Crystal & Symmetry & System & Theory & Result \\
\hline
hafnium titanium carbide Hf$_2$Ti$_2$C$_3$ & I4/mmm, #139 & - & SevenNet-0 (machine-learned potential) & compression modulus 200 GPa \\
lead tin telluride Pb$_4$SnTe$_5$ & R$\bar{3}$m, #166 & -3% biaxial strain in the (0001) plane & r2SCAN+rVV10 & ΔE vs. the undeformed cell 13.16 meV per atom; direction-averaged in-plane stress σ$_{ip}$ (positive for tension) -2.119 GPa \\